HSE06 run on Ba2Sn3PbTe6 (Cm, No. 8) (remark: doubtful: it includes the strain energy of another functional's geometry) finished: energy of mixing from BaPb2Te3 and BaSn2Te3 in the P-3m1 structure = 0.608 meV/atom